Computed values

SrRuFeGe2 in I-4m2, (100) surface, 4.1 Å film / r²SCAN / density of states N(E) averaged over approximately EF ± 0.2 eV 0.447 states/eV per atom / DOS spin polarization near EF 8.84 % / largest on-site spin moment 2.893 Bohr magnetons
SrPtZn, (10-10)-cut slab, about 12 Å thick (on the ordered crystal's own axes) / r²SCAN / density of states N(E) averaged over approximately EF ± 0.2 eV 0.297 states/eV per atom